Ti₃S₄Te₂ (space group P3̄m1) by LDA => mean atomic volume 20 Å³ per atom
Ag₆Si (space group C2/m) by HISS => mean atomic volume 17 Å³ per atom